{"compound": "a-SiO₂ with an OH site density of 4.1 sites/nm²", "system": "inhibitor layer of methanesulfonic acid (bound by MeSO3H + OH* → CH3SO3* + H2O), 1.45 nm² cell, 0.7 molecules per nm²", "method": "r²SCAN+rVV10", "remark": "one patch of a glass that a learned potential made; the slab has a lower form", "mean oxygen-silicon bond length to the surface [angstrom]": 1.67, "average total Bader charge of the largest chemisorbed fragment of a molecule [e]": -0.84, "inhibitor-induced change in the dipole moment of the cell, relative to the uninhibited surface, positive if its positive end points away from the surface [e Å]": 0.30}
{"compound": "a-Si₃N₄ surface bearing 4.3 NH₂ groups and 4.3 NH groups per nm²", "system": "inhibitor layer of CF3COOH (bound by CF3COOH + NH2* → C2O2F3* + NH3), 1.16 nm² cell, 0.9 molecules per nm²", "method": "r²SCAN+rVV10", "remark": "one patch of a glass that a learned potential made; the slab has a lower form", "mean oxygen-silicon bond length to the surface [angstrom]": 1.74, "average total Bader charge of the largest chemisorbed fragment of a molecule [e]": -0.91, "inhibitor-induced change in the dipole moment of the cell, relative to the uninhibited surface, positive if its positive end points away from the surface [e Å]": -0.39}